Computed values

Task: estimate the RPBE ΔSCF on r2SCAN+rVV10 geometries result for a surface Ta atom (bonded to 3 N, and to 2 Cl of the adsorbate; level with the adsorbate-free surface's top heavy atom; one of 2 alike) beside reacted MoCl5 (split into Cl2Mo (on Ta) and 3 × Cl (on Ta)) on bare θ-TaN(0001), ending in Ta (coverage 1.12 × 10¹⁴ cm⁻²) (remark: its lab check passed, but had no case like this; the surface is metastable, as it has a lower form; its calibration, in a metal, may not carry over; other products may be lower).
Answer: binding energy of the Ta 4f7/2 photoemission line (zero at the Fermi level, calibrated using one measured line) 23.04 eV

Task: estimate the r2SCAN ΔSCF on r2SCAN+rVV10 geometries result for a surface Ta atom (bonded to 10 Ta, and to Cl and Si of the adsorbate; 0.1 Å above the adsorbate-free surface's top heavy atom; one of 2 alike) beside reacted SiH2Cl2 (split into SiH (on Ta), H (on Ta) and 2 × Cl (on Ta)) on pristine tantalum (110) substrate (coverage 0.81 × 10¹⁴ cm⁻²) (remark: its lab check passed, but had no case like this; other products may be lower).
Answer: binding energy of the Ta 4f7/2 photoemission line (zero at the Fermi level, calibrated using one measured line) 22.20 eV, XPS chemical shift of Ta 4f7/2 from the substrate component 0.64 eV, ΔBE_initial(Ta 4f7/2) vs. substrate peak 0.73 eV and Ta 4f7/2 final-state shift vs. the substrate line -0.09 eV